crystal  symmetry  case  method  E_vac − E_CBM [eV]
Cs2CuNbSe4  Fddd  (100) surface, 5.7 Å film  PBEsol  3.7
CGe2O2  I-4m2, #119  2D slab, thickness of 5 layers  r2SCAN+D3(BJ)  5.7
Ge2O6Ti  C2, #5  (001) facet, d_slab = 17.3 Å  PBEsol  4.7
rock-salt FK  -  (001) facet, d_slab = 16.3 Å  PBEsol  0.7